Computed values

Compound & Symmetry & System & Theory & Remark & E$_{surf}$ [J m⁻²] \\
\hline
(101)-oriented NaK$_3$Se$_2$ surface & Ibam & - & r²SCAN+rVV10 & - & 0.36 \\
(100)-oriented Nb$_3$Ta$_2$O$_{12}$ surface & Pbcn & - & r²SCAN & - & 0.61 \\
(21-31)-oriented Pd$_3$S$_8$ surface & R-3 & - & RPBE & - & 0.11 \\
(110)-oriented LiPN$_2$ surface & I-42d & - & r²SCAN+rVV10 & - & 2.27 \\
(10-17)-oriented Mg$_5$SeS$_4$ surface & R-3m & - & r²SCAN & - & 0.55 \\
(110)-oriented Th$_2$CN surface & P4/mmm & - & r²SCAN & - & 0.98 \\
TiTc2Sb & Fm-3m & (311) surface & r²SCAN+rVV10 & - & 2.35 \\
(132)-oriented CdCa$_2$S$_3$ surface & Fdd2 & - & r²SCAN & - & 0.54 \\
(100)-oriented monoclinic AlGaO$_3$ surface & C2/m & - & r²SCAN+rVV10 & - & 1.03 \\
(001)-oriented Pd$_5$CaGe$_2$ surface & I4/mmm & - & r²SCAN & - & 0.91 \\
(110)-oriented CsCl-type InLa surface & Pm-3m & - & r²SCAN & - & 0.83 \\
La5Al9 & R-3m & (01-18) surface & r²SCAN & - & 1.05 \\
(01-12)-oriented BiAg$_3$Te$_4$ surface & R3m & - & r²SCAN+rVV10 & perhaps lowered by a distortion & 0.33 \\
Sc3Ir2In3 & P-62m & (20-21) surface & r²SCAN+rVV10 & - & 1.54 \\
(10-11)-oriented Ga$_2$Zr$_5$C$_3$ surface & R-3m & - & GGA-PBEsol & - & 2.13 \\
LiInSe2 & Pna21 & (100) surface & r²SCAN+rVV10 & - & 0.55 \\